HfSi4C5 (space group P3m1)
functional: r2SCAN
remark: without LO-TO splitting
highest-frequency Γ mode without LO–TO splitting: 907 cm-1

TiHfS₂Se₂ (space group P3̄m1, trigonal), at a pressure of 6 GPa
functional: HSE06+D3(BJ)
calculated band-gap energy: 0.00 eV